DFT results

With harmonic transition-state theory on r²SCAN+rVV10//rev-vdW-DF2, we obtain for the surface reaction Mo(NH3)(CO)4(ads) → Mo(CO)4(ads) + NH3(ads) on Mo/N-terminated β-Mo2N(001) (remark: the same calculation in rev-vdW-DF2 missed its lab check on barriers; a bond is so stretched that an adsorbate may be little more than its pieces; a ligand is bound by another atom than usual; the program warned about an electronic state; only an estimate, as no saddle converged) a log₁₀(k_−1/s⁻¹), reverse step, per site with θ = 1 for each reacting adsorbate, T = 300 °C of 8.8. Calculations on the reaction Ir(Cp)* → Ir(cyclo[CCHCHCHCH])* + H* on Ir(100) with harmonic transition-state theory on rev-vdW-DF2 (remark: this method missed its lab check on barriers; an adsorbate's ring lies on the surface, and has nearly left its metal) yield a log₁₀(k_−1/s⁻¹), reverse step, per site with θ = 1 for each reacting adsorbate, T = 300 °C of 3.1. Calculations on the reaction H2* → 2 H* on Al-terminated θ-CuAl2(001) precovered with 21.9 H per nm² (1.46 nm² cell) with harmonic transition-state theory on rev-vdW-DF2 (remark: this method missed its lab check on clean surfaces' barriers; the surface itself rearranges; the layer rearranges into a higher form than its reference, and a lower one may exist) yield a log₁₀(k_−1/s⁻¹), reverse step, per site with θ = 1 for each reacting adsorbate, T = 300 °C of 6.4 and a log10 of the reactive sticking probability at 300 °C, assuming no blocking by the layer of -13.7. With harmonic transition-state theory on rev-vdW-DF2, we obtain for CH3* dissociation to CH2* and H* on the Rh(211) surface at a precoverage of 7.5 CH3 nm⁻² (1.07 nm² cell) (remark: this method missed its lab check on clean surfaces' barriers; an adsorbed state may be short-lived; the layer rearranges into a higher form than its reference, and a lower one may exist) a log₁₀(k_−1/s⁻¹), reverse step, per site with θ = 1 for each reacting adsorbate, T = 300 °C of 8.5. Calculations on MoO(OH)I2* → MoOI2* + OH* on Mo(111) with harmonic transition-state theory on r²SCAN+rVV10//rev-vdW-DF2 (remark: the same calculation in rev-vdW-DF2 missed its lab check on barriers; a bond is so stretched that an adsorbate may be little more than its pieces) yield a log₁₀(k_−1/s⁻¹), reverse step, per site with θ = 1 for each reacting adsorbate, T = 300 °C of 10.8. With harmonic transition-state theory on RPBE//rev-vdW-DF2, we obtain for the reaction RhCl(CO)* → RhCl* + CO* on Al/Rh-terminated RhAl(110) precovered with 4.0 Cl per nm² (1.01 nm² cell) (remark: the barrier may be too high, as the path starts above the reactants' lowest state) a log₁₀(k_−1/s⁻¹), reverse step, per site with θ = 1 for each reacting adsorbate, T = 300 °C of 6.9. With harmonic transition-state theory on optB88-vdW//rev-vdW-DF2, we obtain for the reaction AlH(CH3)2* → AlH(CH3)* + CH3* on Al/Sc-terminated Al3Sc(111) precovered with 5.2 I per nm² (1.16 nm² cell) (remark: the same calculation in rev-vdW-DF2 missed its lab check on clean surfaces' barriers; only an estimate, as no saddle converged) a log₁₀(k_−1/s⁻¹), reverse step, per site with θ = 1 for each reacting adsorbate, T = 300 °C of 4.2 and a log10 of the reactive sticking probability at 300 °C, assuming no blocking by the layer of -4.0. With harmonic transition-state theory on RPBE//rev-vdW-DF2, we obtain for the reaction Al(CH3CH(CH2)CH3)2(iPr-amd)* → Al(CH3CH(CH2)CH3)(iPr-amd)* + CH3CH(CH2)CH3* on Al-terminated NiAl(100) (iPr-amd: N,N'-diisopropylacetamidinate) a log₁₀(k_−1/s⁻¹), reverse step, per site with θ = 1 for each reacting adsorbate, T = 300 °C of -7.9 and a common logarithm of the reaction probability per molecule striking the surface from the gas at 300 °C of -22.9. Calculations on SiHCl3(ads) → SiCl3(ads) + H(ads) on Mo3Si(110) (Si termination, C precoverage 8.9 nm⁻²) (1.35 nm² cell) with harmonic transition-state theory on r²SCAN+rVV10//rev-vdW-DF2 (remark: the same calculation in rev-vdW-DF2 missed its lab check on clean surfaces' barriers; the surface itself rearranges; an adsorbed state may be short-lived; may include a further rebuilding of the surface) yield a log₁₀(k_−1/s⁻¹), reverse step, per site with θ = 1 for each reacting adsorbate, T = 300 °C of -2.2. Calculations on AlH(CH3)2(ads) → Al(CH3)2(ads) + H(ads) on RuAl(100) (Al termination, O precoverage 16.7 nm⁻²) (1.07 nm² cell) with harmonic transition-state theory on r²SCAN+rVV10//rev-vdW-DF2 (remark: the same calculation in rev-vdW-DF2 missed its lab check on clean surfaces' barriers; the surface itself rearranges; the layer rearranges into a lower form than its reference; an adsorbed state may be short-lived; the layer has a lower arrangement that the search missed; only an estimate, as no saddle converged; may be too fast, as any rise to the separated fragments isn't counted) yield a log₁₀(k_−1/s⁻¹), reverse step, per site with θ = 1 for each reacting adsorbate, T = 300 °C of -4.2. With harmonic transition-state theory on r²SCAN+rVV10//rev-vdW-DF2, we obtain for the reaction SiH3Cl* → SiH2Cl* + H* on Si-terminated tetragonal WSi2(112) precovered with 18.5 W per nm² (1.24 nm² cell) (remark: the same calculation in rev-vdW-DF2 missed its lab check on clean surfaces' barriers; an adsorbed state may be short-lived; the surface itself rearranges; the layer rearranges into a higher form than its reference, and a lower one may exist; the layer is metastable; only an estimate, as no saddle converged; may be too fast, as any rise to the separated fragments isn't counted; a reactant or product has no intact minimum) a log₁₀(k_−1/s⁻¹), reverse step, per site with θ = 1 for each reacting adsorbate, T = 300 °C of -0.4. Calculations on the reaction Ru(C6H6)(chd)* → Ru(cyclo[CCHCHCHCHCH])(chd)* + H* on Ru(0001) (chd: 1,3-cyclohexadiene) with harmonic transition-state theory on RPBE//rev-vdW-DF2 (remark: an adsorbate's ring lies on the surface, and has nearly left its metal) yield a log₁₀(k_−1/s⁻¹), reverse step, per site with θ = 1 for each reacting adsorbate, T = 300 °C of -6.7. With harmonic transition-state theory on RPBE//rev-vdW-DF2, we obtain for the reaction Sc(Me-amd)Cp2* → Sc(Me-amd)(Cp)* + (Cp)* on Sc/Si-terminated ScSi(010) (axes c < a < b) (Me-amd: N,N'-dimethylacetamidinate) a log₁₀(k_−1/s⁻¹), reverse step, per site with θ = 1 for each reacting adsorbate, T = 300 °C of 1.0 and a common logarithm of the reaction probability per molecule striking the surface from the gas at 300 °C of -9.5. With harmonic transition-state theory on r²SCAN+rVV10//rev-vdW-DF2, we obtain for SiHCl3(ads) → SiHCl2(ads) + Cl(ads) on TaSi2(10-12) (Si termination, I precoverage 6.5 nm⁻²) (1.53 nm² cell) (remark: the same calculation in rev-vdW-DF2 missed its lab check on clean surfaces' barriers; the surface itself rearranges; the layer rearranges into a higher form than its reference, and a lower one may exist; an adsorbed state may be short-lived; the search may have missed a lower arrangement of the layer) a log₁₀(k_−1/s⁻¹), reverse step, per site with θ = 1 for each reacting adsorbate, T = 300 °C of -6.4. With harmonic transition-state theory on optB88-vdW//rev-vdW-DF2, we obtain for the reaction Si3H8* → SiH3SiH2* + SiH3* on Co/Si-terminated CoSi(100) precovered with 3.2 Me-amd per nm² (1.56 nm² cell, Me-amd: N,N'-dimethylacetamidinate) (remark: the same calculation in rev-vdW-DF2 missed its lab check on clean surfaces' barriers; the layer has a lower arrangement that the search missed; the barrier may be far too high, as the path may not begin at the reactant's lowest pose; the barrier may be too low, as DFT didn't follow the whole path) a log₁₀(k_−1/s⁻¹), reverse step, per site with θ = 1 for each reacting adsorbate, T = 300 °C of -10.2 and a log10 of the reactive sticking probability at 300 °C, assuming no blocking by the layer of -19.8. With harmonic transition-state theory on RPBE//rev-vdW-DF2, we obtain for Ta(CH3)2(NH2)Cl2* dissociation into Ta(CH3)(NH2)Cl2* + CH3* on the nitrogen-terminated (10-11) surface of ε-TaN a log₁₀(k_−1/s⁻¹), reverse step, per site with θ = 1 for each reacting adsorbate, T = 300 °C of 1.1. Calculations on the reaction Co(Cp)* → Co(cyclo[CCHCHCHCH])* + H* on Co(0001) with harmonic transition-state theory on optB88-vdW//rev-vdW-DF2 (remark: the same calculation in rev-vdW-DF2 missed its lab check on barriers; an adsorbate's ring lies on the surface, and has nearly left its metal) yield a log₁₀(k_−1/s⁻¹), reverse step, per site with θ = 1 for each reacting adsorbate, T = 300 °C of 6.0. Calculations on the reaction Ir(Me-amd)(CO)* → Ir(Me-amd)* + CO* on Si-terminated IrSi(011) (axes b < a < c) precovered with 15.3 Si per nm² (1.57 nm² cell, Me-amd: N,N'-dimethylacetamidinate) with harmonic transition-state theory on optB88-vdW//rev-vdW-DF2 (remark: the same calculation in rev-vdW-DF2 missed its lab check on clean surfaces' barriers; the surface itself rearranges; the layer rearranges into a higher form than its reference, and a lower one may exist; the layer is metastable) yield a log₁₀(k_−1/s⁻¹), reverse step, per site with θ = 1 for each reacting adsorbate, T = 300 °C of 7.7. With harmonic transition-state theory on r²SCAN+rVV10//rev-vdW-DF2, we obtain for the reaction Ni(PF3)3* → Ni(PF3)2* + PF3* on Al-terminated Ni2Al3(10-11) (remark: the same calculation in rev-vdW-DF2 missed its lab check on barriers; an adsorbate has partly split; no saddle was found on the path) a log₁₀(k_−1/s⁻¹), reverse step, per site with θ = 1 for each reacting adsorbate, T = 300 °C of -5.2. With harmonic transition-state theory on RPBE//rev-vdW-DF2, we obtain for the reaction HCl* → Cl* + H* on Ru/Si-terminated CsCl-type RuSi(110) precovered with 3.1 Cl per nm² (0.97 nm² cell) a log₁₀(k_−1/s⁻¹), reverse step, per site with θ = 1 for each reacting adsorbate, T = 300 °C of 5.2. Calculations on the reaction SiH3CH3* → CH3* + SiH3* on Si-terminated PtSi(011) (axes b < a < c) precovered with 6.3 Cl per nm² (1.58 nm² cell) with harmonic transition-state theory on RPBE//rev-vdW-DF2 (remark: the surface itself rearranges; only an estimate, as no saddle converged) yield a log₁₀(k_−1/s⁻¹), reverse step, per site with θ = 1 for each reacting adsorbate, T = 300 °C of -2.5. With harmonic transition-state theory on RPBE//rev-vdW-DF2, we obtain for the surface reaction NH3* + O* ⟶ NH2* + OH* on the Hf/N-terminated HfN(100) slab a log₁₀(k_−1/s⁻¹), reverse step, per site with θ = 1 for each reacting adsorbate, T = 300 °C of 9.2. With harmonic transition-state theory on RPBE//rev-vdW-DF2, we obtain for the elementary step CO* → C* + O* on a NbSi2(10-12) slab with Si termination and 13.7 Si/nm² precoverage (1.53 nm² cell) (remark: the layer has a lower arrangement that the search missed; the surface itself rearranges) a log₁₀(k_−1/s⁻¹), reverse step, per site with θ = 1 for each reacting adsorbate, T = 300 °C of -4.5 and a common logarithm of the reaction probability per molecule striking the surface from the gas at 300 °C of -8.0. With harmonic transition-state theory on r²SCAN+rVV10//rev-vdW-DF2, we obtain for I loss from adsorbed SiH2I2 to give SiH2I* and I* on the Ni/Si termination of NiSi(111) after preadsorption of 8.6 CO/nm² (1.16 nm² cell) (remark: the same calculation in rev-vdW-DF2 missed its lab check on clean surfaces' barriers; the surface itself rearranges; the layer rearranges into a higher form than its reference, and a lower one may exist) a log₁₀(k_−1/s⁻¹), reverse step, per site with θ = 1 for each reacting adsorbate, T = 300 °C of -11.0. Calculations on SiH3Cl* → SiH2Cl* + H* on the Ni-terminated δ-Ni2Si(100) surface (b < a < c setting) with 5.7 Cl/nm² preadsorbed (1.05 nm² cell) with harmonic transition-state theory on RPBE//rev-vdW-DF2 (remark: the barrier may be too high, as the path starts above the reactants' lowest state) yield a log₁₀(k_−1/s⁻¹), reverse step, per site with θ = 1 for each reacting adsorbate, T = 300 °C of 7.8 and a log10 of the reactive sticking probability at 300 °C, assuming no blocking by the layer of -4.3. With harmonic transition-state theory on r²SCAN+rVV10//rev-vdW-DF2, we obtain for the dissociation of adsorbed Pt(CH3)2(CO)2 into adsorbed Pt(CH2)(CH3)(CO)2 and H on Pt(111) (remark: the same calculation in rev-vdW-DF2 missed its lab check on barriers; a bond is so stretched that an adsorbate may be little more than its pieces; a ligand is bound by another atom than usual) a log₁₀(k_−1/s⁻¹), reverse step, per site with θ = 1 for each reacting adsorbate, T = 300 °C of 2.0. Calculations on the reaction SiF3N(CH3)2* → N(CH3)2* + SiF3* on Co/Si-terminated CoSi2(110) with harmonic transition-state theory on RPBE//rev-vdW-DF2 (remark: a lower path, on which other bonds change too, may exist) yield a log₁₀(k_−1/s⁻¹), reverse step, per site with θ = 1 for each reacting adsorbate, T = 300 °C of -1.5 and a common logarithm of the reaction probability per molecule striking the surface from the gas at 300 °C of -17.8. With harmonic transition-state theory on optB88-vdW//rev-vdW-DF2, we obtain for Al(CH3)3* → Al(CH3)2* + CH3* on the (110) face of CoAl, Al/Co-terminated, with 3.3 PF3 nm⁻² preadsorbed (0.91 nm² cell) (remark: the same calculation in rev-vdW-DF2 missed its lab check on clean surfaces' barriers; an adsorbed state may be short-lived; no saddle, as the path falls straight to the products; DFT didn't follow the whole path) a log₁₀(k_−1/s⁻¹), reverse step, per site with θ = 1 for each reacting adsorbate, T = 300 °C of 0.6. With harmonic transition-state theory on RPBE//rev-vdW-DF2, we obtain for the reaction SiH2I2* → SiH2I* + I* on Si-terminated MnP-type RhSi(011) (axes b < a < c) precovered with 4.4 PF3 per nm² (1.58 nm² cell) a log₁₀(k_−1/s⁻¹), reverse step, per site with θ = 1 for each reacting adsorbate, T = 300 °C of 0.3 and a log10 of the reactive sticking probability at 300 °C, assuming no blocking by the layer of -27.9.